Simulation summary

cubic AlCu2Ta (space group Fm-3m) by PET-OMat-S (machine-learned potential) => min. optical phonon freq. at Γ (imag. as negative) 151.1 1/cm
trigonal AlAs4Ga5N2 (space group P3m1) by PET-OMat-S (machine-learned potential) (remark: without LO-TO splitting) => highest phonon wavenumber at q = 0 (without LO–TO splitting) 580 1/cm
cotunnite HfO2 (space group Pnma), -1.2% biaxial strain in the (001) plane by RS-DDH => calculated energy band gap 5.12 eV; vs experimental value: unstrained HfO2 (phase not stated): band gap 5.8 eV (approximate)
tetragonal Al4As2NP (space group P-42m), under biaxial strain of -2% in the (001) plane by MS2 => V/N 18.0 Å3/atom